First-principles data

MgP2O6 (C2/c, #15) was studied in r²SCAN, where its density equals 2.86 g/cm^3, its energy relative to the most stable decomposition products equals -39 meV atom⁻¹ and its cohesive energy of the solid equals 5.43 eV per atom. In experiments on MgP2O6 (amorphous), the density is 2.43 g/cm³ (melt-quenched glass).